compound; space group; system; measured; method; remark; result
wurtzite CdS; P63mc; -; a = 4.135, c = 6.749 Å (wurtzite, from (10-10) surface unit mesh, LEED intensity analysis); PBEsol; -; "lattice constant a 4.130 Å; lattice constant c 6.720 Å"
2H-aluminium phosphide(11-20); -; 3.9 Å film; -; PBEsol+D3(BJ); doubtful: it includes the strain energy of another functional's geometry; surface energy 1.0 J/m2
Al1 As1 Pd1 Ti1; Pmn2_1; -; -; PET-OMat-S (machine-learned potential); -; volume 17 Å³/atom
Mo1 S3 Se1 Ta1; P3m1; phosphorus at the sulfur position (site 1 of 3), 1 in 12; -; r²SCAN+D3(BJ); -; density of states within about 0.4 eV of the Fermi level 0.342 states/eV per atom
nickel monosilicide (NiSi); Pmmn; (110) slab, 4.4 Å film; NiSi (Pnma): work function 4.82 eV; r²SCAN; -; work function 5.0 eV
Ca12BiP2Sb3O3; Fmm2; -; -; PBE; doubtful: it includes the strain energy of another functional's geometry; energy of mixing from Ca4BiSbO and Ca4PSbO in the I4mm structure 5.618 meV/atom
scandium(III) oxide (Sc2O3); P-3m1; (0001) slab, 16.7 Å film; -; PBE; -; ionization energy 6.9 eV
Co2 Ge2 La1(100); I4/mmm; 6.0 Å film; -; r²SCAN; -; work function 3.8 eV
InGa2AlO6; R3; neutral In vacancy, 40-atom cell, from the pure elements; -; MACE-MPA-0 (machine-learned potential); -; defect formation energy 7.4 eV
As1 Ga1 In1 P1; P3m1; silicon at the gallium position (next to 4 As), 1 in 9; -; PBE; doubtful: it includes the strain energy of another functional's geometry; substitution energy 1.3 eV
Mg3 O8 Sn2 Zn1; R-3m; -; -; rigid-ion Morse (force field); -; volume 12 Å³/atom
Ge2 Ir1 Ni1(100); Pmn2_1; 5.4 Å film; -; PBE; -; work function 4.6 eV
Ru2 Sc1 Si2 Ta1(100); Pmn2_1; 4.0 Å film; -; r²SCAN+rVV10; -; work function 4.0 eV
CrSi2-type niobium digermanide; -; -; -; SCAN; -; density of states within about 0.4 eV of the Fermi level 0.351 states/eV per atom
germanium carbide (GeC); P-6m2; neutral carbon-on-germanium antisite, 36-atom cell; -; PBEsol; -; "mean outward shift of the defect site's first shell of neighbours -0.291 Å; largest shift of a host atom 0.291 Å"
Zr4C3N; Pm-3m; -; -; PBE; doubtful: it includes the strain energy of another functional's geometry; energy of mixing from ZrN and ZrC in the Fm-3m structure -42.73 meV/atom
La1 O6 Y3(11-20); P3m1; 5.6 Å film; -; r²SCAN; -; ionization energy 4.1 eV
ordered Sn0.125Ge0.625Si0.25; P3m1; neutral vacancy on the germanium sublattice (next to 4 Si), 32-atom cell; -; r²SCAN; -; density of states within about 0.4 eV of the Fermi level 0.171 states/eV per atom
Ag1 Cs2 F6 Ga1(110); Fm-3m; 9.5 Å film; -; PBE; -; electron affinity 3.8 eV
Br1 Cs1 F1(110); I4/mmm; 9.1 Å film; -; HSE06@PBE; -; electron affinity 2.7 eV
ordered Mg0.5Zn0.5O; Cm; neutral vacancy on the zinc sublattice (site 2 of 3), 36-atom cell; -; vdW-DF-C09; -; "net spin moment of the cell 2 μB; largest spin moment on one atom 0.322 μB"
Ge1 O6 Si2; C2; neutral vacancy on the germanium sublattice, 36-atom cell; -; r²SCAN; doubtful; largest spin moment on one atom 0.798 μB
Nb1 Ni1 O4(001); P2/c; 9.9 Å film; -; r²SCAN; -; largest spin moment on one atom 0.856 μB
C2 Si1 Ta1; R3m; neutral hydrogen interstitial defect, 28-atom cell, from the pure elements; -; PBEsol; -; defect formation energy 0.1 eV